Simulation summary

Q: What does r2SCAN give for cubic InZnBa2 (Fm-3m)?
A: The lattice constant a is 8.376 Å, the density is 5.141 g/cm³ and the mean distance to the nearest neighbour is 3.627 Å.

Q: What does HSE06 give for rhombohedral SnPb4STe4 (R-3m) (+1% biaxial strain in the (10-10) plane)?
A: The lattice constant a is 4.488 Å, the lattice constant c is 55.74 Å, the density is 7.566 g/cm³, the mean distance to the nearest neighbour is 3.156 Å, the shortest distance from S to its first shell of neighbours is 3.024 Å and the longest distance from S to its first shell of neighbours is 3.065 Å.

Task: estimate the r2SCAN result for zinc-blende aluminum arsenide.
Answer: lattice constant a 5.677 Å, density 3.700 g/cm³, mean distance to the nearest neighbour 2.458 Å and shortest distance from Al to another atom 2.458 Å
When it is measured, a = 5.656 Å (zinc blende) and the density is 3.74 g/cm³ (zincblende, 300 K).

Task: estimate the r2SCAN result for cubic Cu2P (Fm-3m).
Answer: lattice constant a 5.445 Å, density 6.503 g/cm³, mean distance to the nearest neighbour 2.358 Å and mean distance from Cu to its 4 nearest neighbours 2.358 Å
When Cu2P (phase not stated) is measured, the density is 6.4 g/cm³.